Relaxed structures from a DFT study of SiH3(NMe2) adsorbed on TiN(111), with a full layer of F in the places of the next N

They can include metastable forms and reference structures, such as a clean host or a free molecule. Learned potentials proposed many of the starting structures, and made any amorphous part.

A slab (C2F12H9N37O12SiTi48), relaxed in r2SCAN+rVV10 with the first 48 atoms held:
121
Lattice="10.3475 0 0 -5.1737 8.9612 0 0 0 30" pbc="T T F"
O 1.725 0 5
O 6.898 0 5
O -0.862 1.494 5
O 4.311 1.494 5
O 1.725 2.987 5
O 6.898 2.987 5
O -0.862 4.481 5
O 4.311 4.481 5
O -3.449 5.974 5
O 1.725 5.974 5
O -0.862 7.468 5
O 4.311 7.468 5
Ti 3.449 0 5.95
Ti 8.623 0 5.95
Ti 0.862 1.494 5.95
Ti 6.036 1.494 5.95
Ti -1.725 2.987 5.95
Ti 3.449 2.987 5.95
Ti 0.862 4.481 5.95
Ti 6.036 4.481 5.95
Ti -1.725 5.974 5.95
Ti 3.449 5.974 5.95
Ti -4.311 7.468 5.95
Ti 0.862 7.468 5.95
N 0 0 7.17
N 5.174 0 7.17
N 2.587 1.494 7.17
N 7.761 1.494 7.17
N 0 2.987 7.17
N 5.174 2.987 7.17
N -2.587 4.481 7.17
N 2.587 4.481 7.17
N 0 5.974 7.17
N 5.174 5.974 7.17
N -2.587 7.468 7.17
N 2.587 7.468 7.17
Ti 1.725 0 8.389
Ti 6.898 0 8.389
Ti -0.862 1.494 8.389
Ti 4.311 1.494 8.389
Ti 1.725 2.987 8.389
Ti 6.898 2.987 8.389
Ti -0.862 4.481 8.389
Ti 4.311 4.481 8.389
Ti -3.449 5.974 8.389
Ti 1.725 5.974 8.389
Ti -0.862 7.468 8.389
Ti 4.311 7.468 8.389
N 3.455 0.001 9.625
N 8.626 0.005 9.635
N 0.861 1.499 9.625
N 6.036 1.494 9.617
N -1.718 2.988 9.624
N 3.452 2.991 9.635
N 0.863 4.481 9.617
N 6.034 4.487 9.625
N -1.722 5.979 9.635
N 3.456 5.976 9.625
N -4.311 7.469 9.618
N 0.86 7.474 9.624
Ti 5.183 0.015 10.872
Ti 2.579 1.48 10.868
Ti 7.746 1.507 10.87
Ti 0.009 3.002 10.872
Ti 5.193 2.982 10.87
Ti 2.573 4.494 10.871
Ti 7.754 4.468 10.867
Ti 0.019 5.969 10.87
Ti 5.183 5.99 10.875
Ti -2.602 7.481 10.875
Ti 2.579 7.455 10.867
Ti -5.154 8.955 10.875
N 6.898 2.984 12.028
N 1.723 5.972 12.029
N -3.451 8.958 12.035
N 6.885 0.006 12.092
N -0.856 1.503 12.113
N 4.323 1.488 12.094
N 1.714 2.994 12.094
N -0.85 4.472 12.092
N 4.318 4.492 12.112
N 6.887 5.983 12.098
N -0.857 7.478 12.113
N 4.325 7.462 12.098
Ti 3.388 0.026 13.181
Ti 0.916 1.454 13.181
Ti 6.066 1.544 13.176
Ti 3.438 2.968 13.169
Ti 8.561 3.011 13.178
Ti 6.091 4.438 13.177
Ti 0.892 4.531 13.177
Ti -1.734 5.95 13.168
Ti 3.385 6 13.177
Ti 0.915 7.426 13.178
Ti -4.281 7.52 13.194
Ti 3.433 8.941 13.168
F 5.169 5.966 14.349
F 5.18 0.006 14.353
F 10.311 0.029 14.425
F 7.779 1.484 14.436
F 0.002 2.995 14.353
F 5.158 3.001 14.436
F 2.608 4.474 14.437
F -0.017 5.985 14.436
F -2.543 7.45 14.425
F 2.604 1.523 14.476
F -2.572 4.498 14.482
F 2.595 7.489 14.482
H 6.262 5.441 16.636
H 4.171 6.654 16.642
H 0.97 1.126 16.855
H -2.084 8.857 16.852
H -2.574 6.287 16.99
N -4.292 7.494 17.012
H 4.157 8.386 16.995
C 6.716 6.222 17.255
C 4.625 7.436 17.26
Si -3.451 8.941 17.422
H 6.643 5.897 18.304
H 4.382 7.212 18.31
H 1.86 0.214 18.893

A slab (C2F12H9N37O12SiTi48), relaxed in r2SCAN+rVV10 with the first 48 atoms held:
121
Lattice="10.3475 0 0 -5.1737 8.9612 0 0 0 30" pbc="T T F"
O 1.725 0 5
O 6.898 0 5
O -0.862 1.494 5
O 4.311 1.494 5
O 1.725 2.987 5
O 6.898 2.987 5
O -0.862 4.481 5
O 4.311 4.481 5
O -3.449 5.974 5
O 1.725 5.974 5
O -0.862 7.468 5
O 4.311 7.468 5
Ti 3.449 0 5.95
Ti 8.623 0 5.95
Ti 0.862 1.494 5.95
Ti 6.036 1.494 5.95
Ti -1.725 2.987 5.95
Ti 3.449 2.987 5.95
Ti 0.862 4.481 5.95
Ti 6.036 4.481 5.95
Ti -1.725 5.974 5.95
Ti 3.449 5.974 5.95
Ti -4.311 7.468 5.95
Ti 0.862 7.468 5.95
N 0 0 7.17
N 5.174 0 7.17
N 2.587 1.494 7.17
N 7.761 1.494 7.17
N 0 2.987 7.17
N 5.174 2.987 7.17
N -2.587 4.481 7.17
N 2.587 4.481 7.17
N 0 5.974 7.17
N 5.174 5.974 7.17
N -2.587 7.468 7.17
N 2.587 7.468 7.17
Ti 1.725 0 8.389
Ti 6.898 0 8.389
Ti -0.862 1.494 8.389
Ti 4.311 1.494 8.389
Ti 1.725 2.987 8.389
Ti 6.898 2.987 8.389
Ti -0.862 4.481 8.389
Ti 4.311 4.481 8.389
Ti -3.449 5.974 8.389
Ti 1.725 5.974 8.389
Ti -0.862 7.468 8.389
Ti 4.311 7.468 8.389
N 3.455 0.001 9.625
N 8.625 0.004 9.635
N 0.86 1.5 9.625
N 6.036 1.494 9.617
N -1.718 2.989 9.625
N 3.451 2.992 9.635
N 0.863 4.481 9.618
N 6.034 4.487 9.625
N -1.721 5.979 9.635
N 3.454 5.975 9.625
N -4.311 7.468 9.617
N 0.86 7.473 9.625
Ti 5.183 0.015 10.872
Ti 2.58 1.48 10.867
Ti 7.747 1.507 10.871
Ti 0.009 3.003 10.874
Ti 5.193 2.982 10.87
Ti 2.572 4.495 10.875
Ti 7.753 4.468 10.867
Ti 0.019 5.968 10.875
Ti 5.182 5.99 10.872
Ti -2.601 7.481 10.87
Ti 2.579 7.454 10.869
Ti -5.155 8.956 10.871
N 6.896 2.985 12.029
N 1.722 5.971 12.035
N -3.45 8.958 12.029
N 6.888 0.007 12.095
N -0.856 1.506 12.113
N 4.324 1.485 12.093
N 1.713 2.996 12.099
N -0.849 4.475 12.099
N 4.317 4.491 12.113
N 6.884 5.981 12.093
N -0.856 7.478 12.113
N 4.322 7.462 12.095
Ti 3.386 0.025 13.179
Ti 0.918 1.45 13.178
Ti 6.065 1.544 13.177
Ti 3.44 2.963 13.169
Ti 8.557 3.013 13.177
Ti 6.088 4.438 13.179
Ti 0.892 4.534 13.194
Ti -1.741 5.954 13.168
Ti 3.387 6 13.181
Ti 0.916 7.427 13.181
Ti -4.283 7.519 13.177
Ti 3.439 8.943 13.169
F -0.006 2.979 14.348
F 5.176 0.008 14.354
F 10.331 0.015 14.437
F 7.781 1.487 14.437
F 5.156 2.998 14.437
F 2.631 4.462 14.425
F -0.038 6.005 14.425
F 5.179 5.98 14.353
F -2.569 7.458 14.437
F 2.601 1.513 14.483
F -2.578 4.503 14.482
F 2.605 7.498 14.476
H 1.034 2.449 16.629
H -1.033 3.699 16.621
H 3.096 5.838 16.855
H 0.994 7.099 16.858
H 2.56 3.268 16.983
N 0.865 4.506 16.998
H -1.019 5.431 16.974
C 1.501 3.223 17.247
C -0.568 4.473 17.24
Si 1.727 5.938 17.42
H 1.42 2.903 18.297
H -0.818 4.253 18.289
H 1.863 6.159 18.893

A slab (C2F12H9N37O12SiTi48), relaxed in r2SCAN+rVV10 with the first 48 atoms held:
121
Lattice="10.3475 0 0 -5.1737 8.9612 0 0 0 30" pbc="T T F"
O 1.725 0 5
O 6.898 0 5
O -0.862 1.494 5
O 4.311 1.494 5
O 1.725 2.987 5
O 6.898 2.987 5
O -0.862 4.481 5
O 4.311 4.481 5
O -3.449 5.974 5
O 1.725 5.974 5
O -0.862 7.468 5
O 4.311 7.468 5
Ti 3.449 0 5.95
Ti 8.623 0 5.95
Ti 0.862 1.494 5.95
Ti 6.036 1.494 5.95
Ti -1.725 2.987 5.95
Ti 3.449 2.987 5.95
Ti 0.862 4.481 5.95
Ti 6.036 4.481 5.95
Ti -1.725 5.974 5.95
Ti 3.449 5.974 5.95
Ti -4.311 7.468 5.95
Ti 0.862 7.468 5.95
N 0 0 7.17
N 5.174 0 7.17
N 2.587 1.494 7.17
N 7.761 1.494 7.17
N 0 2.987 7.17
N 5.174 2.987 7.17
N -2.587 4.481 7.17
N 2.587 4.481 7.17
N 0 5.974 7.17
N 5.174 5.974 7.17
N -2.587 7.468 7.17
N 2.587 7.468 7.17
Ti 1.725 0 8.389
Ti 6.898 0 8.389
Ti -0.862 1.494 8.389
Ti 4.311 1.494 8.389
Ti 1.725 2.987 8.389
Ti 6.898 2.987 8.389
Ti -0.862 4.481 8.389
Ti 4.311 4.481 8.389
Ti -3.449 5.974 8.389
Ti 1.725 5.974 8.389
Ti -0.862 7.468 8.389
Ti 4.311 7.468 8.389
N 3.455 0.001 9.626
N 8.626 0.004 9.635
N 0.86 1.498 9.624
N 6.036 1.494 9.617
N -1.718 2.988 9.625
N 3.452 2.991 9.635
N 0.863 4.481 9.617
N 6.034 4.486 9.624
N -1.722 5.978 9.635
N 3.456 5.975 9.626
N -4.311 7.469 9.618
N 0.86 7.473 9.624
Ti 5.184 0.014 10.874
Ti 2.578 1.481 10.866
Ti 7.746 1.506 10.87
Ti 0.011 3 10.872
Ti 5.193 2.982 10.871
Ti 2.573 4.493 10.873
Ti 7.753 4.469 10.87
Ti 0.019 5.969 10.87
Ti 5.185 5.988 10.873
Ti -2.601 7.48 10.873
Ti 2.578 7.455 10.867
Ti -5.155 8.956 10.875
N 6.896 2.985 12.033
N 1.722 5.972 12.031
N -3.451 8.958 12.034
N 6.887 0.005 12.091
N -0.853 1.5 12.113
N 4.324 1.489 12.096
N 1.713 2.993 12.092
N -0.851 4.474 12.096
N 4.317 4.49 12.114
N 6.888 5.979 12.093
N -0.856 7.478 12.114
N 4.323 7.462 12.098
Ti 3.387 0.027 13.18
Ti 0.921 1.454 13.181
Ti 6.07 1.539 13.177
Ti 3.433 2.966 13.172
Ti 8.565 3.002 13.174
Ti 6.088 4.441 13.18
Ti 0.893 4.528 13.177
Ti -1.739 5.957 13.172
Ti 3.385 5.999 13.18
Ti 0.916 7.426 13.18
Ti -4.277 7.51 13.181
Ti 3.431 8.941 13.172
F 5.167 5.972 14.347
F 5.178 0.005 14.356
F 10.327 0.014 14.425
F 7.781 1.486 14.442
F 0.003 2.992 14.357
F 5.156 2.994 14.432
F 2.608 4.471 14.439
F -0.016 5.984 14.434
F -2.552 7.464 14.431
F 2.603 1.515 14.484
F -2.563 4.485 14.467
F 2.598 7.487 14.482
H 6.679 3.869 16.676
H -1.602 5.11 16.728
H 4.626 7.247 16.848
H -3.619 8.504 16.89
H 5.146 4.689 17.001
N 6.844 5.917 17.091
H -1.617 6.836 17.113
C 6.196 4.633 17.295
C -2.075 5.874 17.354
Si 5.975 7.357 17.456
H 6.243 4.291 18.34
H -1.841 5.635 18.403
H 5.79 7.62 18.917

A slab (C2F12H9N37O12SiTi48), relaxed in r2SCAN+rVV10 with the first 48 atoms held:
121
Lattice="10.3475 0 0 -5.1737 8.9612 0 0 0 30" pbc="T T F"
O 1.725 0 5
O 6.898 0 5
O -0.862 1.494 5
O 4.311 1.494 5
O 1.725 2.987 5
O 6.898 2.987 5
O -0.862 4.481 5
O 4.311 4.481 5
O -3.449 5.974 5
O 1.725 5.974 5
O -0.862 7.468 5
O 4.311 7.468 5
Ti 3.449 0 5.95
Ti 8.623 0 5.95
Ti 0.862 1.494 5.95
Ti 6.036 1.494 5.95
Ti -1.725 2.987 5.95
Ti 3.449 2.987 5.95
Ti 0.862 4.481 5.95
Ti 6.036 4.481 5.95
Ti -1.725 5.974 5.95
Ti 3.449 5.974 5.95
Ti -4.311 7.468 5.95
Ti 0.862 7.468 5.95
N 0 0 7.17
N 5.174 0 7.17
N 2.587 1.494 7.17
N 7.761 1.494 7.17
N 0 2.987 7.17
N 5.174 2.987 7.17
N -2.587 4.481 7.17
N 2.587 4.481 7.17
N 0 5.974 7.17
N 5.174 5.974 7.17
N -2.587 7.468 7.17
N 2.587 7.468 7.17
Ti 1.725 0 8.389
Ti 6.898 0 8.389
Ti -0.862 1.494 8.389
Ti 4.311 1.494 8.389
Ti 1.725 2.987 8.389
Ti 6.898 2.987 8.389
Ti -0.862 4.481 8.389
Ti 4.311 4.481 8.389
Ti -3.449 5.974 8.389
Ti 1.725 5.974 8.389
Ti -0.862 7.468 8.389
Ti 4.311 7.468 8.389
N 3.449 0.001 9.617
N 8.621 0.006 9.625
N 0.865 1.498 9.636
N 6.042 1.494 9.625
N -1.724 2.987 9.617
N 3.447 2.993 9.625
N 0.869 4.482 9.625
N 6.039 4.485 9.635
N -1.727 5.98 9.625
N 3.45 5.975 9.617
N -4.306 7.469 9.625
N 0.865 7.472 9.636
Ti 5.159 0.013 10.872
Ti 2.606 1.489 10.871
Ti 7.77 1.508 10.873
Ti -0.013 3.001 10.871
Ti 5.167 2.973 10.867
Ti -2.568 4.475 10.872
Ti 2.595 4.495 10.872
Ti -0.008 5.961 10.867
Ti 5.16 5.988 10.873
Ti -2.578 7.482 10.872
Ti 2.606 7.463 10.873
Ti 5.166 8.948 10.869
N 4.31 1.491 12.03
N -0.864 4.478 12.03
N 4.31 7.466 12.029
N 6.905 0.01 12.116
N 9.474 1.498 12.097
N 1.732 3 12.113
N 6.911 2.978 12.094
N 4.301 4.487 12.096
N -3.443 5.984 12.115
N 1.736 5.968 12.096
N -0.876 7.474 12.094
N -3.439 8.954 12.096
Ti 3.478 0.051 13.177
Ti 0.853 1.478 13.169
Ti 5.972 1.518 13.181
Ti 3.504 2.944 13.181
Ti -1.694 3.037 13.179
Ti 0.798 4.507 13.18
Ti 6.026 4.455 13.168
Ti -1.671 5.931 13.181
Ti 3.48 6.027 13.18
Ti 0.846 7.447 13.17
Ti 5.97 7.492 13.182
Ti 3.505 8.915 13.186
F 2.569 1.506 14.437
F 7.762 1.501 14.351
F 0.022 2.979 14.436
F 2.59 4.485 14.355
F 7.741 4.493 14.437
F 5.201 5.951 14.427
F -2.583 7.473 14.356
F 2.552 7.472 14.424
F 0.016 8.95 14.435
F 0.03 0.034 14.47
F 5.186 3.011 14.485
F 0.013 5.996 14.485
H 4.082 5.437 16.653
H 6.168 6.66 16.669
H 9.359 1.116 16.897
H 2.071 8.842 16.875
H 2.566 6.275 17.015
N 4.28 7.485 17.062
H -4.173 8.386 17.053
C 3.623 6.207 17.282
C 5.713 7.429 17.302
Si 3.432 8.93 17.46
H 3.692 5.866 18.326
H 5.961 7.188 18.347
H 8.45 0.21 18.928

A slab (C2F12H9N37O12SiTi48), relaxed in rev-vdW-DF2 with the first 48 atoms held:
121
Lattice="10.362 0 0 -5.181 8.9737 0 0 0 30.042" pbc="T T F"
O 1.727 0 5.007
O 6.908 0 5.007
O -0.863 1.496 5.007
O 4.317 1.496 5.007
O 1.727 2.991 5.007
O 6.908 2.991 5.007
O -0.863 4.487 5.007
O 4.317 4.487 5.007
O -3.454 5.982 5.007
O 1.727 5.982 5.007
O -0.863 7.479 5.007
O 4.317 7.479 5.007
Ti 3.454 0 5.958
Ti 8.635 0 5.958
Ti 0.863 1.496 5.958
Ti 6.045 1.496 5.958
Ti -1.727 2.991 5.958
Ti 3.454 2.991 5.958
Ti 0.863 4.487 5.958
Ti 6.045 4.487 5.958
Ti -1.727 5.982 5.958
Ti 3.454 5.982 5.958
Ti -4.317 7.479 5.958
Ti 0.863 7.479 5.958
N 0 0 7.18
N 5.181 0 7.18
N 2.591 1.496 7.18
N 7.772 1.496 7.18
N 0 2.991 7.18
N 5.181 2.991 7.18
N -2.591 4.487 7.18
N 2.591 4.487 7.18
N 0 5.982 7.18
N 5.181 5.982 7.18
N -2.591 7.479 7.18
N 2.591 7.479 7.18
Ti 1.727 0 8.401
Ti 6.908 0 8.401
Ti -0.863 1.496 8.401
Ti 4.317 1.496 8.401
Ti 1.727 2.991 8.401
Ti 6.908 2.991 8.401
Ti -0.863 4.487 8.401
Ti 4.317 4.487 8.401
Ti -3.454 5.982 8.401
Ti 1.727 5.982 8.401
Ti -0.863 7.479 8.401
Ti 4.317 7.479 8.401
N 3.459 0.001 9.639
N 8.637 0.004 9.647
N 0.862 1.501 9.639
N 6.045 1.496 9.632
N -1.721 2.993 9.639
N 3.456 2.996 9.648
N 0.864 4.488 9.633
N 6.042 4.492 9.639
N -1.724 5.986 9.648
N 3.459 5.983 9.639
N -4.317 7.479 9.632
N 0.862 7.483 9.639
Ti 5.188 0.012 10.886
Ti 2.585 1.485 10.88
Ti 7.76 1.506 10.884
Ti 0.007 3.004 10.888
Ti 5.196 2.986 10.884
Ti 2.578 4.498 10.886
Ti 7.765 4.477 10.88
Ti 0.015 5.978 10.886
Ti 5.188 5.995 10.886
Ti -2.602 7.489 10.884
Ti 2.584 7.468 10.882
Ti -5.166 8.969 10.884
N 6.9 0.005 12.109
N -0.858 1.504 12.125
N 4.327 1.489 12.108
N 1.718 2.997 12.111
N 6.906 2.99 12.057
N -0.854 4.482 12.111
N 4.322 4.495 12.126
N 1.726 5.98 12.062
N 6.897 5.987 12.107
N -0.859 7.486 12.126
N 4.326 7.474 12.109
N -3.454 8.972 12.057
Ti 3.404 0.02 13.196
Ti 0.907 1.461 13.194
Ti 6.068 1.535 13.195
Ti 3.446 2.971 13.19
Ti 8.583 3.012 13.194
Ti 0.887 4.528 13.206
Ti 6.086 4.454 13.196
Ti -1.74 5.965 13.19
Ti 3.405 6.003 13.197
Ti 0.906 7.446 13.197
Ti -4.295 7.518 13.195
Ti 3.445 8.957 13.191
F 5.183 0.006 14.402
F -0.004 2.984 14.395
F 5.186 5.987 14.402
F 10.35 0.012 14.469
F 2.6 1.508 14.504
F 7.788 1.492 14.469
F 5.168 3.001 14.469
F -2.584 4.501 14.504
F 2.623 4.475 14.456
F -0.027 6.005 14.457
F -2.576 7.472 14.468
F 2.602 7.498 14.498
H 1.07 2.43 16.763
H -1.025 3.662 16.759
H 3.098 5.845 16.991
H 0.971 7.093 16.986
H 2.593 3.272 17.145
H -1.03 5.403 17.135
N 0.871 4.49 17.165
C 1.524 3.209 17.4
C -0.567 4.44 17.395
Si 1.725 5.944 17.567
H -0.826 4.204 18.448
H 1.439 2.869 18.453
H 1.865 6.19 19.044

A slab (C2F12H9N37O12SiTi48), relaxed in vdW-DF2 with the first 48 atoms held:
121
Lattice="10.6041 0 0 -5.3021 9.1834 0 0 0 30.744" pbc="T T F"
O 1.768 0 5.124
O 7.069 0 5.124
O -0.883 1.531 5.124
O 4.418 1.531 5.124
O 1.768 3.061 5.124
O 7.069 3.061 5.124
O -0.883 4.592 5.124
O 4.418 4.592 5.124
O -3.535 6.122 5.124
O 1.768 6.122 5.124
O -0.883 7.653 5.124
O 4.418 7.653 5.124
Ti 3.534 0 6.098
Ti 8.837 0 6.098
Ti 0.883 1.531 6.098
Ti 6.186 1.531 6.098
Ti -1.768 3.061 6.098
Ti 3.534 3.061 6.098
Ti 0.883 4.592 6.098
Ti 6.186 4.592 6.098
Ti -1.768 6.122 6.098
Ti 3.534 6.122 6.098
Ti -4.418 7.653 6.098
Ti 0.883 7.653 6.098
N 0 0 7.348
N 5.302 0 7.348
N 2.651 1.531 7.348
N 7.953 1.531 7.348
N 0 3.061 7.348
N 5.302 3.061 7.348
N -2.651 4.592 7.348
N 2.651 4.592 7.348
N 0 6.122 7.348
N 5.302 6.122 7.348
N -2.651 7.653 7.348
N 2.651 7.653 7.348
Ti 1.768 0 8.597
Ti 7.069 0 8.597
Ti -0.883 1.531 8.597
Ti 4.418 1.531 8.597
Ti 1.768 3.061 8.597
Ti 7.069 3.061 8.597
Ti -0.883 4.592 8.597
Ti 4.418 4.592 8.597
Ti -3.535 6.122 8.597
Ti 1.768 6.122 8.597
Ti -0.883 7.653 8.597
Ti 4.418 7.653 8.597
N 3.539 0.001 9.861
N 8.838 0.003 9.868
N 0.882 1.535 9.861
N 6.186 1.531 9.855
N -1.763 3.062 9.861
N 3.536 3.065 9.868
N 0.884 4.593 9.856
N 6.184 4.596 9.861
N -1.765 6.126 9.868
N 3.538 6.123 9.862
N -4.418 7.653 9.855
N 0.882 7.657 9.862
Ti 5.308 0.011 11.139
Ti 2.646 1.521 11.133
Ti 7.942 1.541 11.136
Ti 0.007 3.074 11.141
Ti 5.317 3.057 11.137
Ti 2.639 4.602 11.139
Ti 7.947 4.582 11.133
Ti 0.015 6.117 11.139
Ti 5.308 6.134 11.139
Ti 2.645 7.643 11.135
Ti -2.662 7.663 11.137
Ti -5.288 9.179 11.136
N 7.064 0.005 12.391
N -0.88 1.537 12.406
N 4.426 1.525 12.39
N 1.761 3.067 12.394
N 7.067 3.06 12.353
N -0.876 4.589 12.393
N 4.422 4.597 12.406
N 1.766 6.12 12.359
N 7.061 6.127 12.39
N -0.881 7.659 12.406
N 4.426 7.65 12.39
N -3.535 9.181 12.353
Ti 3.495 0.019 13.501
Ti 0.921 1.503 13.497
Ti 6.203 1.56 13.499
Ti 3.527 3.042 13.493
Ti 8.794 3.08 13.497
Ti 0.901 4.623 13.513
Ti 6.221 4.567 13.5
Ti -1.78 6.106 13.493
Ti 3.497 6.141 13.5
Ti 0.919 7.63 13.5
Ti -4.402 7.683 13.499
Ti 3.526 9.168 13.495
F 5.303 0.005 14.723
F -0.007 3.05 14.714
F 5.306 6.125 14.723
F 10.596 0.011 14.775
F 2.658 1.541 14.81
F 7.966 1.529 14.774
F 5.293 3.069 14.774
F -2.646 4.603 14.81
F 2.683 4.581 14.761
F -0.026 6.145 14.761
F -2.64 7.649 14.774
F 2.66 7.669 14.803
H 1.094 2.536 17.068
H -1.017 3.772 17.066
H 3.106 5.975 17.301
H 0.995 7.209 17.301
H 2.607 3.371 17.446
H -1.03 5.501 17.444
N 0.886 4.603 17.471
C 1.548 3.304 17.703
C -0.57 4.545 17.701
Si 1.744 6.068 17.876
H 1.465 2.967 18.748
H -0.825 4.307 18.746
H 1.886 6.31 19.342
